Q: What does rev-vdW-DF2 give for the reaction Ir(C2H4)2(Cp)* → Ir(C2H4)2* + (Cp)* on Ir(211) precovered with 1.6 (Cp) per nm² (surface cell area 1.82 nm²) (remark: the barrier may be too high, as the path starts above the reactants' lowest state; the saddle has no imaginary mode on a rigid slab)?
A: The Ir–C distance in the transition state, breaking bond is 2.50 Å, the transition-state net Bader charge of the adsorbate is -0.49 e and the ZPE difference between transition state and initial state is -0.12 eV.